Simulation summary

r²SCAN+rVV10 gives C10H16O4 (space group P21) a number of electrons in occupied 2p states per C atom of 2.8, a barycentre of the filled part of the C 2p band referenced to the valence band edge Ev of -4.43 eV, a number of electrons in occupied 1s states per H atom of 0.7, a barycentre of the filled part of the H 1s band referenced to the valence band edge Ev of -5.08 eV, a number of electrons in occupied 2p states per O atom of 4.6 and a barycentre of the filled part of the O 2p band referenced to the valence band edge Ev of -3.72 eV.
r2SCAN predicts that Gd2ZrO5 (space group Cmcm, no. 63) has a largest sphere-integrated spin magnetic moment of 6.83 Bohr magnetons and an altermagnetic stabilisation energy, min E_other − min EAM of -3.6 meV per magnetic atom.
r2SCAN gives Pd2Zn13 (space group C2/m, no. 12) a mean atomic volume of 14.3 Å³ per atom.
r2SCAN predicts that W2Ir9Pt (space group P4/mmm) has an average Bader charge of W of 1.38 e, an average Bader charge of Ir of -0.28 e and an average Bader charge of Pt of -0.21 e.
r²SCAN+rVV10 gives MgHg3Se4 (space group I-42m, no. 121) a hole eff. mass (ab plane) of 0.79 m_0 and a hole mass parallel to the c-axis of 0.77 m_0.
r2SCAN predicts that ZrNbAg2Ge4 (space group P4mm) has an average Bader charge of Zr of 1.49 e, an average Bader charge of Nb of 1.07 e, an average Bader charge of Ag of -0.17 e and an average Bader charge of Ge of -0.56 e.
r2SCAN gives Th2N2Se (space group P-3m1, no. 164) a number of electrons in occupied 4p states per Se atom of 4.6 and a barycentre of the filled part of the Se 4p band referenced to the valence band edge Ev of -2.08 eV.
r2SCAN predicts that IrPtZnGa (space group F-43m, no. 216) has a wavelength of the dip in reflectivity of 400 nm and a reflectance at the local minimum of the reflection spectrum of 33 %.